Compound & Symmetry & Theory & Density [g/cm³] & Energy above competing phases [meV/atom] & Cohesive energy [eV/atom] \\
\hline
LiAgMg3Ge2S8 & P-4 & DFT-r2SCAN & 2.94 & 50 & 3.71 \\
GdAg24AlRh6F48 & P1, no. 1 & DFT-r2SCAN & 6.43 & 10 & 3.57 \\